As substituting for Se in K2SnSeTe [P-1] (1 in 6) was studied in DFT (PBEsol) (remark: doubtful), where its net spin moment of the cell equals 0.269 μB and its largest spin moment on one atom equals 0.022 μB.
A neutral O vacancy in Ir2InO6 [P-31m] (27-atom cell) was studied in HSEsol, where its net spin moment of the cell equals 3 μB and its largest spin moment on one atom equals 0.475 μB.
Mo_Ta in Tl3TaS4 [I-43m] (1-in-4 replacement) was studied in BEEF-vdW, where its net spin moment of the cell equals 0.998 μB and its largest spin moment on one atom equals 0.696 μB.
Re substituting for Sr in tetragonal SrHfO3 [I4/mcm] (1 in 6) was studied in DFT (PBEsol), where its net spin moment of the cell equals 5 μB and its largest spin moment on one atom equals 3.037 μB.
Y_Sr in SrMoF6 [P312] (1-in-6 replacement) was studied in r2SCAN meta-GGA, where its net spin moment of the cell equals 13 μB and its largest spin moment on one atom equals 1.373 μB.
Within HSE06 hybrid DFT, a neutral Y vacancy (18-fold site) in YCo3Ga2 [P6/mmm] (36-atom cell) (remark: doubtful) is found to have a net spin moment of the cell of 23.1 μB.
Ir_Zn (site 1 of 8) in zinc sulfide (ZnS) [P3m1] (3.12% Ir doping) was studied in optB86b-vdW (remark: doubtful: the moment doesn't fit the electron count, so bands are partly filled on this k-mesh), where its net spin moment of the cell equals 1.222 μB and its largest spin moment on one atom equals 0.664 μB.
Within r2SCAN+rVV10, F_O (site 1 of 2) in CdBi2PbO6 [R3] (1-in-24 replacement) is found to have a net spin moment of the cell of 1 μB and a largest spin moment on one atom of 0.169 μB.
Bi_S (site 2 of 3) in titanium trisulfide (TiS3) [P2_1/m] (1-in-24 replacement) was studied in SCAN, where its net spin moment of the cell equals 1.083 μB and its largest spin moment on one atom equals 0.254 μB.
Within mBEEF, Te_I (1-fold site) in AgTl2I3 [R-3] (1-in-18 replacement) is found to have a net spin moment of the cell of 1.003 μB and a largest spin moment on one atom of 0.391 μB.
Cl_Te (next to 6 Pb) in Pb2SnSTe2 [P3m1] (1-in-8 replacement) was studied in DFT (PBEsol) (remark: doubtful: the moment doesn't fit the electron count, so bands are partly filled on this k-mesh), where its net spin moment of the cell equals 0.529 μB and its largest spin moment on one atom equals 0.024 μB.
V_Br^0 in Cs2InCrBr6 [Fm-3m] (30-atom supercell) was studied in DFT-LDA (remark: not the ground state), where its net spin moment of the cell equals 10 μB and its largest spin moment on one atom equals 4.040 μB.